DFT results

1. NiCo2Ge in No. 139: r2SCAN density of states at the Fermi level 0.74 per eV per atom
2. Ga3Zr2Mg3 in No. 47: r2SCAN density of states at the Fermi level 0.34 per eV per atom
3. AlIn2Au8 in No. 12: r2SCAN density of states at the Fermi level 0.29 per eV per atom
4. Zn2EuGe2 in No. 139: r2SCAN density of states at the Fermi level 0.29 per eV per atom
5. Sn4Au3 in No. 12: r2SCAN density of states at the Fermi level 0.34 per eV per atom
6. Gd3Li4Si4 in No. 71: r2SCAN density of states at the Fermi level 0.20 per eV per atom
7. PdGeBi in No. 12: r2SCAN density of states at the Fermi level 0.34 per eV per atom
8. Au5Sr6As in No. 71: r2SCAN density of states at the Fermi level 0.48 per eV per atom
9. GaTi4C2Se in No. 187: r2SCAN density of states at the Fermi level 0.26 per eV per atom
10. ZrCr2Tl3Se6 in No. 12: r2SCAN+rVV10 density of states at the Fermi level 0.20 per eV per atom
11. Cu2RhMg2 in No. 166: r2SCAN density of states at the Fermi level 0.37 per eV per atom
12. In2IrSr6 in No. 14: r2SCAN density of states at the Fermi level 0.54 per eV per atom
13. GaMn8V3 in No. 156: r2SCAN density of states at the Fermi level 0.72 per eV per atom
14. In2Bi in I4/mmm: r2SCAN+rVV10 density of states at the Fermi level 0.49 per eV per atom
15. PtPdSr2N in No. 123: r2SCAN density of states at the Fermi level 0.27 per eV per atom
16. Rh3LuB2 in No. 191: r2SCAN density of states at the Fermi level 0.35 per eV per atom